NH2/NH-terminated amorphous Si3N4 (4.3 NH2/nm², 4.3 NH/nm²), tricarbonyl(2,3-dimethylbutadiene)ruthenium adsorbed on a full inhibitor layer of acetic acid (bound by AcOH + NH2* → C2H3O2* + NH3; 4.3 per nm²), 1.16 nm² cell by r2SCAN+rVV10 (remark: one patch of a glass that a learned potential made; the slab has a lower form) => closest approach of the molecule's O to any surface H atom 2.27 angstrom, height of the precursor Ru atom above the topmost heavy atom of the undisturbed layer 1.7 angstrom, net Bader charge on the adsorbed molecule -0.01 e
OH-terminated amorphous SiO2 (4.1 OH nm⁻²), RuO4 adsorbed on a full inhibitor layer of (dimethylamino)trimethylsilane (bound by SiMe3(NMe2) + H* → SiC3H9* + C2H7N; 2.8 per nm²), 1.45 nm² cell by r2SCAN+rVV10 (remark: one patch of a glass that a learned potential made; the slab has a lower form) => closest approach of the molecule's O to any surface H atom 2.06 angstrom, height of the precursor Ru atom above the topmost heavy atom of the undisturbed layer -1.6 angstrom, net Bader charge on the adsorbed molecule -0.07 e